Calculated properties

Compound & Symmetry & Theory & Result \\
\hline
Ga4Pt3IrSr2 & P-4m2 & r²SCAN & iridium 5d occupation number per atom 8.2; centre of gravity of the occupied Ir 5d states with respect to the Fermi energy -2.55 eV; platinum 5d occupation number per atom 9.1; centre of gravity of the occupied Pt 5d states with respect to the Fermi energy -3.62 eV; gallium 4s occupation number per atom 1.3; centre of gravity of the occupied Ga 4s states with respect to the Fermi energy -6.77 eV \\
ordered Hf0.25Zr0.75Al2 & P3m1 & r²SCAN & mean Bader atomic volume of hafnium 18.0 Å³; mean Bader atomic volume of zirconium 17.2 Å³; mean Bader atomic volume of aluminum 17.5 Å³ \\